Simulation summary

Q: What does harmonic transition-state theory on r2SCAN+rVV10//rev-vdW-DF2 give for dissociation of adsorbed H2 into 2 adsorbed H atoms on Mo(321) at an I precoverage of 6.3 nm⁻² (slab area 1.11 × 10⁻¹⁴ cm² per cell) (remark: the same calculation in rev-vdW-DF2 missed its lab check on clean surfaces' barriers; getting through the layer probably has a higher barrier; the saddle is mainly another motion than the bond's breaking)?
A: The log10 of the backward rate constant in site⁻¹ s⁻¹ at 300 °C and unit coverages is 1.6 and the log10(sr) at 300 °C, with sr the reactive sticking coefficient without blocking by the layer is -1.3.